DFT results

| Compound | Case | Theory | Remark | Cell length a [Å] |
|---|---|---|---|---|
| cubic zinc-blende Al<sub>0.67</sub>Sc<sub>0.33</sub>N with 12.5% of the cations substituted by La | cell and ions relaxed to zero stress, single Al<sub>26</sub>Sc<sub>16</sub>La<sub>6</sub>N<sub>48</sub> SQS cell | r2SCAN+rVV10 | not checked against measurements | 4.670 |